{"formula": "indium(I) selenide", "sg": "P63/mmc, No. 194", "case": "substitutional cadmium on the indium site, 1 in 16", "xc": "optB88-vdW", "remark": "doubtful: it includes the strain energy of another functional's geometry", "substitution energy [eV]": -0.08}
{"formula": "LiAgPbMnCl6", "sg": "R3, No. 146", "xc": "HSE06", "calculated band gap [eV]": 4.36}
{"formula": "Cd2Zn2S3Te", "sg": "R3m, No. 160", "case": "(11-20) facet, 10.1 Å film", "xc": "HSE06", "ionization potential [eV]": 5.79}
{"formula": "Zn2Ge3O8", "sg": "C2/m", "xc": "LDA", "remark": "doubtful: it includes the strain energy of another functional's geometry", "formation energy [eV per atom]": -1.87}
{"formula": "RbKAuAs", "sg": "Ama2, No. 40", "case": "(110) facet, 12.1 Å film", "xc": "PET-OMat-S+D3(BJ) (machine-learned potential)", "surface energy [J/m²]": 0.61}
{"formula": "BaPtAl6", "sg": "P4/mmm", "case": "neutral Al-on-Pt antisite, 32-atom cell", "xc": "HSE06", "density of states within about 0.4 eV of the Fermi level [states/eV per atom]": 0.211}
{"formula": "La3Ga4Cl", "sg": "I4/mcm", "case": "Se substituting for Cl, 1 in 4", "xc": "r2SCAN", "density of states within about 0.4 eV of the Fermi level [states/eV per atom]": 0.331}
{"formula": "K2AgVSe4", "sg": "Fddd, No. 70", "xc": "PBEsol", "calculated band gap [eV]": 0.95}
{"formula": "La3NiSi3", "sg": "Imm2, No. 44", "case": "(010) facet, 10.8 Å film", "xc": "r2SCAN", "mean distance to the nearest neighbour [Å]": 2.655, "distance between the film's outermost nuclei [Å]": 8.870, "shortest distance between two atoms [Å]": 2.275}
{"formula": "MgPtIn", "sg": "I4mm", "case": "(100) surface, 5.2 Å film", "xc": "HSE06", "density of states within about 0.2 eV of the Fermi level [states/eV per atom]": 0.310}
{"formula": "Tl4ZrTe4", "sg": "P-1, No. 2", "xc": "r2SCAN", "volume [Å³ per atom]": 34.8}
{"formula": "W2IrRh", "sg": "P4/mmm, No. 123", "case": "(110) facet, 5.8 Å film", "xc": "PBEsol", "work function [eV]": 4.77}